Compound & System & Method & Remark & Segregation energy E_seg relative to the slab centre (negative = favourable) [eV per Al] \\
\hline
unsupported (001) nanosheet comprising 6 cationic layers of orthorhombic Pca21-ZrO₂ & polar axis c, 1×2 cell, with 2 × (OH⁻ added on the positive face and H⁺ added on the negative face), doped with 2 Al for Zr and 1 O vacancy per 53 Å² cell, dopants in the outermost cation layer at the polarization's positive face & r2SCAN on r2SCAN+rVV10 geometries & the same calculation in r2SCAN+rVV10 missed its lab check; includes a lasting rearrangement of the host; the doped film is only metastable with the dopants in the middle & -0.706 \\
a free-standing (101) film of 6 cation layers cut from tetragonal (P42/nmc) HfO2 & indexed on a 3.6 × 3.6 × 5.2 Å cell, bare, doped with 2 Al for Hf and 1 O vacancy per 45 Å² cell, dopants in the outermost cation layer & one-shot HSE06 on r2SCAN+rVV10 orbitals and geometries & the same calculation in r2SCAN+rVV10 missed its lab check; the doped film is only metastable; the doped film is only metastable with the dopants in the middle & -0.715 \\